{"compound": "AuCdTi4", "space_group": "P4/mmm", "system": "superlattice with 1/1 periodicity", "method": "PET-OMAD-S (machine-learned potential)", "B0 [GPa]": 107}
{"compound": "TaRuCoAl", "space_group": "F-43m", "method": "MACE-MPA-0 (machine-learned potential)", "B0 [GPa]": 247}
{"compound": "GeNbO4", "space_group": "Cmmm", "system": "superlattice with 1/1 periodicity", "method": "MACE-MPA-0 (machine-learned potential)", "B0 [GPa]": 190}
{"compound": "Y3PSbAs", "space_group": "Pmmn", "system": "2 + 2 superlattice", "method": "PET-OMAD-S (machine-learned potential)", "B0 [GPa]": 74}
{"compound": "ordered HgSe0.5S0.5", "space_group": "P-4m2", "system": "superlattice with 2/2 periodicity", "method": "CHGNet 0.3.0 (machine-learned potential)", "B0 [GPa]": 47}
{"compound": "Co8NiPd", "space_group": "Pmmm", "system": "superlattice with 1/1 periodicity", "method": "MACE-MPA-0 (machine-learned potential)", "B0 [GPa]": 192}
{"compound": "B8 aluminum arsenide", "method": "PET-OMAD-S (machine-learned potential)", "B0 [GPa]": 83, "lab value": "bulk modulus 73 GPa (NiAs type, high-pressure phase, extrapolated to zero pressure, EDXD)"}
{"compound": "Ag3Au3Sn2", "space_group": "Pmm2", "system": "superlattice with 1/1 periodicity", "method": "PET-MAD-S 1.6 (machine-learned potential)", "B0 [GPa]": 86}
{"compound": "Cu6InSn", "space_group": "P-3m1", "system": "superlattice with 2/2 periodicity", "method": "SevenNet-0 (machine-learned potential)", "B0 [GPa]": 108}
{"compound": "SiGeS4", "space_group": "I-4", "system": "1 + 1 superlattice", "method": "GGA-PBEsol", "B0 [GPa]": 24}
{"compound": "MnFeNi4GaSi", "space_group": "P4/mmm", "system": "1 + 1 superlattice", "method": "MACE-MPA-0 (machine-learned potential)", "B0 [GPa]": 169}
{"compound": "zinc cyanamide (ZnCN2)", "space_group": "R-3m", "method": "rVV10", "B0 [GPa]": 112}
{"compound": "Au2TaWZr4", "space_group": "Pmma", "system": "superlattice with 2/2 periodicity", "method": "SevenNet-l3i5 (machine-learned potential)", "B0 [GPa]": 130}
{"compound": "silver gallium selenide (AgGaSe2)", "space_group": "P-4m2", "method": "optPBE-vdW", "B0 [GPa]": 49, "lab value": "AgGaSe2 (chalcopyrite, I-42d): bulk modulus 59.8 GPa"}
{"compound": "AuGa2InLa", "space_group": "Imm2", "method": "PET-MAD-S 1.6 (machine-learned potential)", "B0 [GPa]": 84}
{"compound": "Ti2MgZnGa2", "space_group": "P-3m1", "system": "2 + 2 superlattice", "method": "PET-MAD-S 1.6 (machine-learned potential)", "B0 [GPa]": 93}
{"compound": "MoWIr2Co4", "space_group": "Cm", "system": "2 + 2 superlattice", "method": "MACE-MPA-0 (machine-learned potential)", "B0 [GPa]": 286}
{"compound": "CoIrNb2Si2", "space_group": "P-4m2", "system": "superlattice with 1/1 periodicity", "method": "HSE", "B0 [GPa]": 222}
{"compound": "Al2CdTi", "space_group": "P4/mmm", "method": "HSE", "B0 [GPa]": 105}
{"compound": "Eu2Li2Te2HF", "space_group": "P-4m2", "system": "1 + 1 superlattice", "method": "GGA-PBEsol", "B0 [GPa]": 42}
{"compound": "CdCrHf2", "space_group": "P4/mmm", "method": "GGA-PBEsol", "B0 [GPa]": 123}
{"compound": "AlC2InV4", "space_group": "P-6m2", "system": "superlattice with 1/1 periodicity", "method": "PET-MAD-S 1.6 (machine-learned potential)", "B0 [GPa]": 147}
{"compound": "Au5Cr", "space_group": "Cmmm", "method": "PET-OMat-S (machine-learned potential)", "B0 [GPa]": 121}
{"compound": "Ag2AlGaS4", "space_group": "P222_1", "system": "superlattice with 2/2 periodicity", "method": "PET-OMAD-S+D3(BJ) (machine-learned potential)", "B0 [GPa]": 76}
{"compound": "Co2GeNb2Si", "space_group": "P2_1/m", "system": "superlattice with 2/2 periodicity", "method": "MACE-MPA-0 (machine-learned potential)", "B0 [GPa]": 228}
{"compound": "Cu2Ti", "space_group": "P6/mmm", "method": "EAM (force field)", "B0 [GPa]": 103}
{"compound": "AlCuPd2", "space_group": "Pmmm", "system": "superlattice with 3/3 periodicity", "method": "SevenNet-0 (machine-learned potential)", "B0 [GPa]": 161}
{"compound": "NiRh3", "space_group": "Pm-3m", "method": "MACE-MPA-0 (machine-learned potential)", "B0 [GPa]": 254}
{"compound": "Al2AsBiH2Rb2", "space_group": "Pc", "system": "superlattice with 2/2 periodicity", "method": "PET-MAD-S 1.6+D3(BJ) (machine-learned potential)", "B0 [GPa]": 31}
{"compound": "CoFe3PdPt", "space_group": "P2/m", "system": "superlattice with 1/1 periodicity", "method": "PET-OMat-S (machine-learned potential)", "B0 [GPa]": 185}
{"compound": "Fe3NiPd2Pt2", "space_group": "I4mm", "system": "superlattice with 1/1 periodicity", "method": "MACE-MPA-0 (machine-learned potential)", "B0 [GPa]": 183}
{"compound": "GeRu2", "space_group": "Pnma", "method": "GGA-PBEsol", "B0 [GPa]": 262}